Calculated properties

crystal; system; functional; largest C-In-N angle [degrees]
gaseous InMe2(dmp)⁺; doublet, cation of: (3-dimethylaminopropyl)dimethylindium (DADI); ωB97X-D3(BJ); 105
gaseous InMe3(NH3)⁺; doublet, cation of: amminetrimethylindium; ωB97X-D3(BJ); 100